Calculated properties

VRh$_{4}$Zn$_{4}$Ga (Amm2) / DFT (r2SCAN) (remark: the magnetic order is undecided) / largest local moment 0.29 μ_B / magnetic polarization J 0.03 T / magnitude of the spin polarization at the Fermi level 10 % / E(lowest non-FM order) − E(FM) 1 meV per magnetic atom
VSbS$_{3}$ (R$\bar{3}$) / r²SCAN+rVV10 (remark: the magnetic order is undecided) / largest local moment 1.66 μ_B / magnetic polarization J 0.21 T / E(lowest non-FM order) − E(FM) 0.0 meV per magnetic atom
VP$_{2}$O$_{6}$ (C2/c) / DFT (r2SCAN) / largest local moment 2.20 μ_B / magnetic polarization J 0.00 T / E(lowest non-FM order) − E(FM) -79 meV per magnetic atom
YbIr$_{3}$Ge$_{2}$ (Imma) / DFT (r2SCAN) / largest local moment 0.38 μ_B / magnetic polarization J 0.00 T / magnitude of the spin polarization at the Fermi level 0.00 % / E(lowest non-FM order) − E(FM) -12 meV per magnetic atom
MgNiO$_{2}$ (R$\bar{3}$m) / hybrid DFT (HSE06) / largest local moment 1.71 μ_B / magnetic polarization J 0.00 T / E(lowest non-FM order) − E(FM) -2 meV per magnetic atom
LiCa$_{3}$PtO$_{6}$ (R$\bar{3}$c) / DFT (r2SCAN) / largest local moment 0.32 μ_B / magnetic polarization J 0.09 T / magnitude of the spin polarization at the Fermi level 90 % / E(lowest non-FM order) − E(FM) 17.4 meV per magnetic atom
TiVMoN$_{3}$ (P$\bar{6}$) / DFT (r2SCAN) (remark: the magnetic order is undecided) / largest local moment 0.20 μ_B / magnetic polarization J 0.00 T / magnitude of the spin polarization at the Fermi level 0.00 % / E(lowest non-FM order) − E(FM) -1 meV per magnetic atom
Co$_{2}$ZrGe (Pnma) / DFT (r2SCAN) / largest local moment 1.26 μ_B / magnetic polarization J 0.00 T / magnitude of the spin polarization at the Fermi level 0.00 % / E(lowest non-FM order) − E(FM) -48 meV per magnetic atom
Ni$_{5}$Be$_{4}$Zn (R$\bar{3}$m) / DFT (r2SCAN) (remark: the magnetic order is undecided) / largest local moment 0.13 μ_B / magnetic polarization J 0.06 T / magnitude of the spin polarization at the Fermi level 16 % / E(lowest non-FM order) − E(FM) 1 meV per magnetic atom
Sc$_{3}$VO (P4/mmm) / DFT (r2SCAN) / largest local moment 2.99 μ_B / magnetic polarization J 0.00 T / magnitude of the spin polarization at the Fermi level 0.00 % / E(lowest non-FM order) − E(FM) -189 meV per magnetic atom
YCoAl (Imma) / DFT (r2SCAN) (remark: the magnetic order is undecided) / largest local moment 1.41 μ_B / magnetic polarization J 0.00 T / magnitude of the spin polarization at the Fermi level 0.00 % / E(lowest non-FM order) − E(FM) -1 meV per magnetic atom
NiZr$_{2}$Te$_{4}$ (C2/m) / DFT (r2SCAN) (remark: the magnetic order is undecided) / largest local moment 0.45 μ_B / magnetic polarization J 0.02 T / magnitude of the spin polarization at the Fermi level 29 % / E(lowest non-FM order) − E(FM) -4 meV per magnetic atom